Calculated properties

H atom in an interstitial position near the boundary between monoclinic ZrO2(001) and amorphous SiO2, depth of 6.8 Å in amorphous SiO2 from interface 2, 1 O neighbor(s) in charge state +1, 1 Si neighbor(s) in charge state -1 by TASK (remark: one site in one model; a metastable level in HSE06; the same calculation in HSE06 missed its lab check) -> E(0/-1) − Ev, m-ZrO2 3.39 eV